Calculations on the gas-phase reaction [FeBr2]2 → 2 FeBr2 with ωB97M(2)//PBE0-D3(BJ) (remark: a ground state's spin is unsure) yield a ΔH_diss at 298 K of 152.6 kJ mol⁻¹. Calculations on the gas-phase reaction [VI4]2 → 2 VI4 with r²SCAN-D4//PBE0-D3(BJ) (remark: not checked against measurements; a ground state's spin is unsure; the dimer is a loose pair) yield a ΔH_diss at 298 K of 15.0 kJ mol⁻¹. Calculations on the gas-phase reaction [Bi(OEt)3]2 → 2 Bi(OEt)3 with ωB97M(2)//PBE0-D3(BJ) (remark: not checked against measurements) yield a ΔH_diss at 298 K of 90.2 kJ mol⁻¹. Calculations on the gas-phase reaction [Zr(NH2)4]2 → 2 Zr(NH2)4 with PBE0-D3(BJ) (remark: not checked against measurements) yield a ΔH_diss at 298 K of 146.9 kJ mol⁻¹ and a reaction entropy ΔSr (298 K, 1 bar) of 218 J/(mol K). With CCSD(T)//PBE0-D3(BJ), we obtain for the gas-phase reaction [GaH2Br]2 → 2 GaH2Br (remark: not checked against measurements) a ΔH_diss at 298 K of 101.2 kJ mol⁻¹. With PBE0-D3(BJ), we obtain for the gas-phase reaction [B(CF3)3]2 → 2 B(CF3)3 (remark: not checked against measurements; a species has a lower, rearranged form; the dimer is a loose pair) a ΔH_diss at 298 K of 14.7 kJ mol⁻¹ and a reaction entropy ΔSr (298 K, 1 bar) of 173 J/(mol K). Calculations on the gas-phase reaction [NbH5]2 → 2 NbH5 with PBE0-D3(BJ) (remark: not checked against measurements) yield a ΔH_diss at 298 K of 295.5 kJ mol⁻¹ and a reaction entropy ΔSr (298 K, 1 bar) of 182 J/(mol K). Calculations on the gas-phase reaction [HfH4]2 → 2 HfH4 with CCSD(T)//PBE0-D3(BJ) (remark: not checked against measurements) yield a ΔH_diss at 298 K of 163.9 kJ mol⁻¹.